Computed values

Task: estimate the r²SCAN+rVV10 result for rhombohedral Ca1 Mg1 Se2 (space group R3̄m, No. 166).
Answer: formation enthalpy -1.89 eV/atom

Q: What does r2SCAN meta-GGA give for hexagonal Ca1 Na4 O12 Os3 (space group P6̄, No. 174)?
A: The formation enthalpy is -1.62 eV/atom.

Task: estimate the r2SCAN meta-GGA result for triclinic Cr4 Mo4 Si23 Tc4 (space group P1, No. 1).
Answer: formation enthalpy -0.39 eV/atom

Task: estimate the r2SCAN meta-GGA result for CuAsF6 (space group R-3).
Answer: formation enthalpy -2.02 eV/atom

Q: What does r²SCAN+D4 give for CuRhTe2 (space group P-3m1) (no spin)?
A: The formation enthalpy is -0.16 eV/atom.

Task: estimate the r²SCAN+rVV10 result for monoclinic O3 Si2 Te1 (space group P2₁, No. 4).
Answer: formation enthalpy -2.16 eV/atom

Task: estimate the r2SCAN meta-GGA result for LiCd2AlTe4 (space group I-4).
Answer: formation enthalpy -0.71 eV/atom

Task: estimate the r2SCAN meta-GGA result for Ba5Sr12ZnFe12N24 (space group P1).
Answer: formation enthalpy -0.62 eV/atom